With r²SCAN, we obtain for ZrMoMn₄ [F-43m] an imaginary part of the dielectric constant due to interband transitions at 0.5 eV of 63, an imaginary part of the dielectric constant due to interband transitions at 0.75 eV of 49, an imaginary part of the dielectric constant due to interband transitions at 1 eV of 39, an imaginary part of the dielectric constant due to interband transitions at 1.25 eV of 40, an imaginary part of the dielectric constant due to interband transitions at 1.5 eV of 31 and an imaginary part of the dielectric constant due to interband transitions at 2 eV of 25.
Calculations on Y₃N₂S [P6₃/mmc] with r²SCAN yield an imaginary part of the dielectric constant due to interband transitions at 3 eV of 0.96 and an imaginary part of the dielectric constant due to interband transitions at 5 eV of 5.5.